First-principles data

Compound	Space group	Functional	Bulk modulus B [GPa]
monoclinic GaN$_{5}$Sc$_{4}$	C2/m, No. 12	DFT-PBEsol	216
monoclinic Al$_{2}$AsGaP$_{2}$	Cm, No. 8	MACE-MPA-0 (machine-learned potential)	88
Y4Sb2S3	P-6m2	SevenNet-l3i5 (machine-learned potential)	56
monoclinic Bi$_{2}$GaSbTe$_{6}$	Cm, No. 8	MACE-MPA-0 (machine-learned potential)	21
Ge3Sn3Si2	Cm	PET-MAD-S 1.6 (machine-learned potential)	54
rhombohedral Al$_{2}$CS	R3m, No. 160	DFT-PBEsol	98
trigonal C$_{2}$N$_{4}$NbTa$_{4}$V	P3m1, No. 156	MACE-MPA-0 (machine-learned potential)	320
Sn3Si5	Pm	DFT-PBE	59